1. Bi2AgSbO6 in P21/c, no. 14: r²SCAN+rVV10 density 8.16 g/cm³, energy above competing phases 49 meV/atom, cohesive energy 4.09 eV/atom
2. CuMn(CO3)2 in P21/c: r²SCAN+U density 4.01 g/cm³, energy above competing phases 2 meV/atom